Simulation summary

| crystal | system | method | remark | In 3d binding energy relative to the average for indium in the defect-free film [eV] |
|---|---|---|---|---|
| amorphous InGaZnO4 of low density (5.53 g/cm³) | In atom (neighbours O at 2.02, 2.07, 2.12, 2.13 and 2.64 Å; nearest metal Zn at 3.03 Å; 2.85 Å from the defect) at interstitial H (charge +1; as a hydroxyl; nearest metals Ga at 2.3 Å, Ga at 2.3 Å, Zn at 2.5 Å, In at 2.9 Å and In at 3.0 Å) | HSE06 ΔSCF on r2SCAN geometries | not checked against measurements; a learned potential made the glass; includes a lasting rearrangement of the glass; without the cell's charged background, about 0.2 eV higher per unit of positive charge | 0.04 |